First-principles data

gas-phase reaction TiHI3 → TiI2 + HI | ωB97M-V//PBE0-D3(BJ) (remark: not checked against measurements; unsure, as CCSD(T) disagrees) | enthalpy change of the reaction at 298 K 156.4 kJ/mol | reaction free energy at 298 K and 1 bar 111 kJ/mol | reaction free energy at 500 K and 1 bar 80 kJ/mol | reaction free energy at 700 K and 1 bar 49 kJ/mol
the gas-phase protolysis Ir(C2H4)2Cp + N2H4 → Ir(NH2NH)(C2H4)2 + CpH | r2SCAN-D4//ωB97X-D3(BJ) (remark: the same calculation in ωB97M-V missed its lab check on transition metals' reaction enthalpies) | ΔH of reaction at 298 K 110.2 kJ/mol
the gas-phase reaction AlMe2(NHEt) → AlMe2(NH2) + C2H4 | CCSD(T)//PBE0-D3(BJ) (remark: not checked against measurements) | enthalpy change of the reaction at 298 K 58.4 kJ/mol
gas-phase reaction B(OEt)3 → B(OH)(OEt)2 + C2H4 | PBE0-D3(BJ) (remark: not checked against measurements) | enthalpy change of the reaction at 298 K 69.3 kJ/mol | reaction entropy at a temperature of 298 K and a pressure of 1 bar 171 J/(mol K)
the gas-phase reaction SnH3(NMe2) → SnH2 + HNMe2 | ωB97M-V//PBE0-D3(BJ) (remark: not checked against measurements) | enthalpy change of the reaction at 298 K 64.6 kJ/mol | reaction free energy at 298 K and 1 bar 20 kJ/mol | reaction free energy at 500 K and 1 bar -11 kJ/mol | reaction free energy at 700 K and 1 bar -40 kJ/mol
gas-phase reaction SiMe3(NEt2) + NH3 → SiMe3(NH2) + HNEt2 | CCSD(T)//PBE0-D3(BJ) (remark: not checked against measurements) | enthalpy change of the reaction at 298 K -1.3 kJ/mol
gas-phase conversion of TiBr4 to Ti(HCOO)Br3 via protonolysis by HCOOH with release of HBr | PBE0-D3(BJ)//ωB97X-D3(BJ) (remark: the same calculation in ωB97M-V missed its lab check on transition metals' reaction enthalpies) | ΔH of reaction at 298 K 28.9 kJ/mol
gas-phase reaction Al(Me-amd)(C2H5)2 → AlH(Me-amd)(C2H5) + C2H4, Me-amd: N,N'-dimethylacetamidinate | r2SCAN-D4//PBE0-D3(BJ) (remark: the same calculation in ωB97M-V missed its lab check) | molar reaction enthalpy at 298 K 126.4 kJ/mol
gas-phase reaction Al(CH3)BrCl → Al(CH3)Br + Cl | RPBE//PBE0-D3(BJ) (remark: not checked against measurements) | molar reaction enthalpy at 298 K 452.4 kJ/mol
gas-phase reaction TeH(NCO) → Te + HNCO | r2SCAN-D4//PBE0-D3(BJ) (remark: not checked against measurements; spin-orbit coupling is treated only roughly) | enthalpy change of the reaction at 298 K 49.8 kJ/mol
gas-phase formation of SiH3SiHI2 and SiH4 from SiH2I2 and Si2H6 by silylation | PW6B95-D3(BJ)//ωB97X-D3(BJ) (remark: not checked against measurements) | ΔH of reaction at 298 K -10.3 kJ/mol
gas-phase reaction GeH3Br → GeH2 + HBr | r2SCAN-D4//PBE0-D3(BJ) (remark: not checked against measurements) | enthalpy change of the reaction at 298 K 237.4 kJ/mol
gas-phase reaction InH2(vinyl) → InH + C2H4 | r2SCAN-D4//PBE0-D3(BJ) (remark: not checked against measurements) | enthalpy change of the reaction at 298 K -5.6 kJ/mol
gas-phase reaction between Pt(CH3)2(CO)2 and atomic H yielding Pt(CH2)(CH3)(CO)2 and H2 by abstraction | CCSD(T)//ωB97X-D3(BJ) (remark: the same calculation in ωB97M-V missed its lab check on transition metals' reaction enthalpies) | ΔH of reaction at 298 K -28.0 kJ/mol
gas-phase addition reaction of WOF4 with CH3OH giving W(CH3O)(OH)F4 | r2SCAN-D4//ωB97X-D3(BJ) (remark: not checked against measurements) | ΔH of reaction at 298 K -67.5 kJ/mol
gas-phase reaction Zr(NMe2)3(OEt) → ZrH(NMe2)3 + MeCHO | ωB97M(2)//PBE0-D3(BJ) (remark: not checked against measurements) | enthalpy change of the reaction at 298 K 229.3 kJ/mol
gas-phase reaction GaMe3 + HF → GaMe2F + CH4 | PBE0-D3(BJ) | enthalpy change of the reaction at 298 K -119.4 kJ/mol | reaction entropy at a temperature of 298 K and a pressure of 1 bar -2 J/(mol K)
the gas-phase reaction Rh(thd)3 + H2 → RhH(thd)2 + Hthd, thd: 2,2,6,6-tetramethyl-3,5-heptanedionato | ωB97M(2)//PBE0-D3(BJ) (remark: not checked against measurements) | enthalpy change of the reaction at 298 K 93.6 kJ/mol
bimolecular oxidative-addition reaction between W(CO)5(g) and SiH2Cl2(g) producing W(SiH2Cl)Cl(CO)5(g) | ωB97M-V//ωB97X-D3(BJ) (remark: this method missed its lab check on transition metals' reaction enthalpies) | ΔH of reaction at 298 K -54.2 kJ/mol | ΔG_r at 1 bar and 100 °C 7.4 kJ/mol | ΔG_r at 1 bar and 200 °C 24.4 kJ/mol | ΔG_r at 1 bar and 300 °C 41.2 kJ/mol | ΔG_r at 1 bar and 400 °C 57.9 kJ/mol
gas-phase ligand exchange Ni(CH2CHCH2)Cp + SiH2Cl2 → NiCpCl + SiH2ClCH2CHCH2 | PBE0-D3(BJ)//ωB97X-D3(BJ) (remark: not checked against measurements) | ΔH of reaction at 298 K 8.0 kJ/mol
gas-phase reaction Ti(NMe2)4 + H2 → TiH(NMe2)3 + HNMe2 | r2SCAN-D4//PBE0-D3(BJ) (remark: not checked against measurements) | enthalpy change of the reaction at 298 K 95.6 kJ/mol
gas-phase reaction CHICO → CHI + CO | PBE0-D3(BJ) (remark: not checked against measurements; a ground state's spin is unsure) | molar reaction enthalpy at 298 K 310.5 kJ/mol | entropy change on reaction at a temperature of 298 K and a pressure of 1 bar 148 J/(mol K)
gas-phase reaction InH2(iPr) → InH + C3H8 | ωB97M-V//PBE0-D3(BJ) (remark: not checked against measurements) | enthalpy change of the reaction at 298 K -32.9 kJ/mol | reaction free energy at 298 K and 1 bar -68 kJ/mol | reaction free energy at 500 K and 1 bar -93 kJ/mol | reaction free energy at 700 K and 1 bar -116 kJ/mol
the gas-phase silylation Ga(CH3)3 + SiH4 → Ga(SiH3)(CH3)2 + CH4 | r2SCAN-D4//ωB97X-D3(BJ) (remark: not checked against measurements) | ΔH of reaction at 298 K -29.8 kJ/mol
gas-phase reaction Hf(CH3O)3Cp + SiH3NHSiH3 → Hf(N(SiH3)2)(CH3O)2Cp + CH3OH, second reactant: a molecular model of an imide bridge; surface modeled: silicon nitride | PW6B95-D3(BJ)//ωB97X-D3(BJ) (remark: not checked against measurements) | ΔH of reaction at 298 K 33.4 kJ/mol
gas-phase reaction Si(CH3)2(N(CH3)2)2 + SiH(OSiH3)3 → SiH(CH3)2(N(CH3)2) + Si(OSiH3)3(N(CH3)2), second reactant: a molecular model of a hydride; surface modeled: silica | r2SCAN-D4//ωB97X-D3(BJ) (remark: not checked against measurements) | ΔH of reaction at 298 K -8.9 kJ/mol
gas-phase reaction AsH2(SiH3) → AsH + SiH4 | ωB97M-V//PBE0-D3(BJ) (remark: not checked against measurements) | enthalpy change of the reaction at 298 K 174.5 kJ/mol | reaction free energy at 298 K and 1 bar 139 kJ/mol | reaction free energy at 500 K and 1 bar 115 kJ/mol | reaction free energy at 700 K and 1 bar 92 kJ/mol
gas-phase reaction Al(C2H5)2Cl → AlH(C2H5)Cl + C2H4 | r2SCAN-D4//PBE0-D3(BJ) (remark: the same calculation in ωB97M-V missed its lab check) | molar reaction enthalpy at 298 K 131.3 kJ/mol
gas-phase reaction CH3CH(CH3)OH → CH3CHOH + CH3 | optB88-vdW//PBE0-D3(BJ) (remark: not checked against measurements) | molar reaction enthalpy at 298 K 341.2 kJ/mol
gas-phase reaction Li(OiPr) → LiH + Me2CO | PBE0-D3(BJ) (remark: not checked against measurements) | enthalpy change of the reaction at 298 K 197.2 kJ/mol | reaction entropy at a temperature of 298 K and a pressure of 1 bar 146 J/(mol K)
gas-phase silylation Rh(C2H4)2(acac) + Si2H6 → Rh(C2H4)2(SiH3) + SiH3OC(CH3)(CHC(CH3)(O)), acac: acetylacetonate | PW6B95-D3(BJ)//ωB97X-D3(BJ) (remark: not checked against measurements) | ΔH of reaction at 298 K 22.9 kJ/mol
the gas-phase reaction MoHCp(CO)3 → MoHCp(CO)2 + CO | r2SCAN+rVV10//PBE0-D3(BJ) (remark: the same calculation in ωB97M-V missed its lab check; a ground state's spin is unsure) | molar reaction enthalpy at 298 K 237.5 kJ/mol